Calculated properties

| Compound | Symmetry | Case | Method | Remark | Result |
|---|---|---|---|---|---|
| added Ag atom in a-Ti37Al27C36 | - | seeded in the largest open-volume sites and relaxed, site-averaged | RPBE on r²SCAN geometries | not checked against measurements; a learned potential made the glass; the glass settled further at some sites | solution energy with respect to elemental bulk Ag 0.81 eV |
| CoSi2 | #225 | Au_{Si} center, rich conditions defined by equilibrium with the elemental solids or by vacancy formation energies falling to zero, other intermetallic or compound phases disregarded | RPBE on r²SCAN geometries | not checked against measurements | dissolution energy of Au from bulk Au (Co-rich) 1.45 eV; dissolution energy of Au from bulk Au (Si-rich) 2.07 eV |
| Ir | #225 | Cu_{Ir} center | PBEsol on r²SCAN geometries | not checked against measurements | Cu defect formation energy (reference: elemental bulk Cu) 0.48 eV |
| W | #229 | Ru_{W} center | RPBE on r²SCAN geometries | not checked against measurements | Ru defect formation energy (reference: elemental bulk Ru) 0.81 eV |
| added Cs atom in a-Si3N4 | - | +1 charge state, Fermi level at the middle of the gap, averaged over supercells using the most stable site in each | PBEsol on r²SCAN geometries | not checked against measurements; a learned potential made the glass; the guest binds to a flaw of the glass in some cells; the glass settled further in some cells; this method may prefer other sites | solution energy with respect to elemental bulk Cs 0.76 eV; solution energy referenced to the isolated Cs atom -0.01 eV |
| amorphous SiCN:H dielectric whose H atomic fraction is 39% (represented by Si36N22C28H54) | - | one He atom, guest in the most stable position of one cell, its centre 2.82 Å from the nearest atom of the empty glass, nearest guest–host pair He–H at 2.82 Å | r²SCAN on r²SCAN+rVV10 geometries | not checked against measurements; the glass is a bond-switching model | incorporation energy E_inc (free-gas reference, negative means bound) 0.00 eV |
| TaC | #225 | Ti_{i} center | r2SCAN | not checked against measurements | Ti defect formation energy (reference: elemental bulk Ti) 8.90 eV |
| HfO2 in the amorphous state | - | one Ar atom, guest in the most stable position of one cell, its centre 2.34 Å from the nearest atom of the empty glass, nearest guest–host pair Ar–O at 2.57 Å | rev-vdW-DF2 on r²SCAN+rVV10 geometries | not checked against measurements; a learned potential made the glass; bonds of the glass change | incorporation energy E_inc (free-gas reference, negative means bound) 1.75 eV |
| interstitial In in borosilicate glass at 4 B : 15 Si | - | +1 charge state, Fermi level at the middle of the gap, averaged over supercells using the most stable site in each | r²SCAN+rVV10 on r²SCAN geometries | not checked against measurements; the glass is a bond-switching model | solution energy with respect to elemental bulk In 0.36 eV; solution energy referenced to the isolated In atom -2.28 eV |
| PtAl2 | #225 | N trapped at a vacancy of Pt, N neighboring 4 Al, incl. Pt vacancy formation, μ_N from N2(g), μ_Pt from pure Pt | r2SCAN | not checked against measurements | solution energy without ZPE correction 2.35 eV; dissolution energy including zero-point vibrational energy 2.35 eV |
| IrAl | #221 | F trapped at a vacancy of Ir, F uptake from HF with H2 evolution, at a site bordered by 6 Al, counting the cost of creating the vacancy by moving one Ir to its elemental phase | RPBE on rescaled r²SCAN geometries | not checked against measurements; the real crystal is probably full of vacancies, unlike this ideal one | solution energy without ZPE correction 2.03 eV; zero-point-corrected dissolution energy (zero-point term from r²SCAN) 1.96 eV |
| ZrN | #225 | Si_{N} center | PBEsol on r²SCAN geometries | not checked against measurements | E_sol(Si) vs. bulk Si and N2 5.78 eV |